transition-state theory on optB88-vdW//r2SCAN+rVV10 predicts that the reaction O-H* + ZnEt2 → O-ZnEt* + C2H6 (ZnEt2 = diethylzinc) on amorphous HfO2 with 6.7 OH/nm² (1.19 nm² supercell, gas pressure 10 Pa) (remark: r2SCAN+rVV10 missed its lab check on sticking probabilities; one patch of a glass that a learned potential made) has a log10(net TOF / s⁻¹) at 150 °C, without competing reactions of 2.9, a log10(net TOF / s⁻¹) at 250 °C, without competing reactions of 2.1, a log10(net TOF / s⁻¹) at 350 °C, without competing reactions of 1.6 and a log10(net TOF / s⁻¹) at 450 °C, without competing reactions of 1.3.

transition-state theory on HSE06-D3(BJ)//r2SCAN+rVV10 gives the reaction O-H* + HfCp(NMe2)3 → O-Hf(C5H5)(NMe2)2* + HNMe2 (HfCp(NMe2)3 = (cyclopentadienyl)tris(dimethylamido)hafnium) at a full inhibitor layer of CF3COOH (bound by CF3COOH + OH* → C2O2F3* + H2O; 3.4 per nm²), less one molecule per cell, on amorphous SiO2 with 4.1 OH/nm² (1.45 nm² supercell, gas pressure 10 Pa) (remark: not checked against measurements; one patch of a glass that a learned potential made; the slab has a lower form; with estimated vibrations) an Arrhenius activation energy at 250 °C, relative to the adsorbed state of 0.08 eV, a lg(k/s⁻¹) for the reaction starting from the adsorbed state, 250 °C of 10.9, a log10(k_rev/s⁻¹) at 250 °C of 12.1 and a log10 of the reactive uptake coefficient at 250 °C of -1.9.

transition-state theory on optB88-vdW//r2SCAN+rVV10 predicts that the reaction Mo(PhEt)2 → Mo(PhEt)* + PhEt (Mo(PhEt)2 = bis(ethylbenzene)molybdenum) on TiN(111) capped by 1 ML O in the next-layer N positions, with one in three O bearing H (1.62 nm² supercell, gas pressure 10 Pa) (remark: r2SCAN+rVV10 missed its lab check on sticking probabilities; from a constrained structure, not a true saddle; its electronic state is in doubt; with estimated vibrations) has a lg(k/s⁻¹) for the reaction starting from the adsorbed state, 250 °C of -14.2.